cubic AgAu7 (space group Fm-3m), Pd on the Au site (next to 2 Ag and 10 Au), substitution level 1/28 / r²SCAN / unit-cell edge length a: 8.229 angstrom / average distance from the dopant site to its 12 nearest neighbors: 2.888 angstrom / relative change in volume per atom: -0.590 %
monoclinic TiNb4CN4 (space group C2/m) / PBEsol / unit-cell edge length a: 10.25 angstrom / b lattice parameter: 3.081 angstrom / cell length c: 7.564 angstrom
hexagonal Hf5ZrN6 (space group P-6m2), B on the N site (site 1 of 3), dopant: B, 16.7% / r²SCAN / unit-cell edge length a: 3.176 angstrom / cell length c: 16.48 angstrom / average distance from the dopant site to its 6 nearest neighbors: 2.312 angstrom / relative change in volume per atom: 3.424 %
MoRu (space group P-6m2) / PBEsol / unit-cell edge length a: 2.740 angstrom / cell length c: 4.403 angstrom / volumetric mass density: 11.43 g/cc / average nearest-neighbour interatomic distance: 2.711 angstrom / minimum atomic pair distance r_min: 2.711 angstrom
marcasite-type RuSb2 (space group Pnnm), Ir substituting for Ru, under -2.4% of biaxial strain in the (001) plane, 1 in 8 / PBE / unit-cell edge length a: 5.874 angstrom / b lattice parameter: 6.581 angstrom / cell length c: 3.300 angstrom / average distance from the dopant site to its 6 nearest neighbors: 2.650 angstrom / relative change in volume per atom: 0.830 %
Nb4AlC3 MAX phase / PBE / unit-cell edge length a: 3.141 angstrom / cell length c: 24.27 angstrom; vs measured: a = 3.13, c = 24.12 Å
hexagonal WSn2 (space group P6_222) / r²SCAN / unit-cell edge length a: 5.201 angstrom / cell length c: 7.484 angstrom / volumetric mass density: 11.97 g/cc / average nearest-neighbour interatomic distance: 2.907 angstrom / minimum atomic pair distance r_min: 2.907 angstrom
L11 NiCu / PBE / unit-cell edge length a: 2.517 angstrom / cell length c: 12.43 angstrom / volumetric mass density: 8.931 g/cc / average nearest-neighbour interatomic distance: 2.517 angstrom / minimum atomic pair distance r_min: 2.517 angstrom
trigonal selenium / r2SCAN+D3(BJ) / unit-cell edge length a: 4.314 angstrom / cell length c: 5.023 angstrom; vs measured: a = 4.35, c = 4.96 Å (hexagonal (gray, γ), 291 K)
orthorhombic Ca3CdO4 (space group Cmmm), P on the O site (next to 5 Ca and 1 Cd), substitution level 1/16 / r²SCAN / unit-cell edge length a: 6.873 angstrom / b lattice parameter: 9.609 angstrom / cell length c: 3.472 angstrom / average distance from the dopant site to its 6 nearest neighbors: 2.614 angstrom / relative change in volume per atom: 4.835 %
tetragonal SrHfSb2Te2 (space group P4mm) / r²SCAN / unit-cell edge length a: 4.252 angstrom / cell length c: 9.496 angstrom
rhombohedral ZnInAlS4 (space group R3m) / PBE / unit-cell edge length a: 3.953 angstrom / cell length c: 32.48 angstrom
CdHgSTe (space group Pmm2), Au substituting for Cd, under +2% of biaxial strain in the (001) plane ({001} on the underlying tetragonal axes), 25% Au / PBE / unit-cell edge length a: 4.550 angstrom / b lattice parameter: 4.560 angstrom / cell length c: 6.000 angstrom / average distance from the dopant site to its 4 nearest neighbors: 2.640 angstrom / relative change in volume per atom: -1.779 %
hexagonal AuGaO2 (space group P6_3/mmc), Zn on the Ga site, dopant: Zn, 25% / PBE / unit-cell edge length a: 3.060 angstrom / cell length c: 12.40 angstrom / average distance from the dopant site to its 6 nearest neighbors: 2.075 angstrom / relative change in volume per atom: 0.179 %
triclinic Pt4Ag (space group P-1) / PBEsol / unit-cell edge length a: 2.756 angstrom / b lattice parameter: 4.833 angstrom / cell length c: 6.277 angstrom / volumetric mass density: 19.32 g/cc / average nearest-neighbour interatomic distance: 2.747 angstrom / average distance between Pt and its 12 nearest neighbours: 2.781 angstrom
hexagonal antiperovskite NaBa3N, O on the N site, substitution level 1/6 / r²SCAN / unit-cell edge length a: 8.504 angstrom / cell length c: 6.906 angstrom / average distance from the dopant site to its 6 nearest neighbors: 2.748 angstrom / relative change in volume per atom: -0.846 %